Computed values

AcIr3B2 (Cmcm)
functional: r2SCAN meta-GGA
heat of formation: -0.54 eV/atom

In2Ge3Te3O18 (P321)
functional: HSE06 hybrid DFT
heat of formation: -1.28 eV/atom

PbAs2O6 (P-31m)
functional: r²SCAN+rVV10, averaged at 300 K
average effective mass of holes: 0.64 m_e

hexagonal barium disilicide(11-20) (P6/mmm, #191)
functional: r²SCAN+rVV10
surface energy σ: 0.49 J/m^2